Calculated properties

With r2SCAN meta-GGA, we obtain for the (110) surface of zinc-blende GaP in F-43m (3.8 Å film) a theoretical band gap of 2.18 eV. In the lab, bulk GaP (cubic, F-43m) shows a band gap of 2.26 eV (300 K).
Calculations on CSi2 in No. 227 with DFT (PBE) yield a theoretical band gap of 0.00 eV.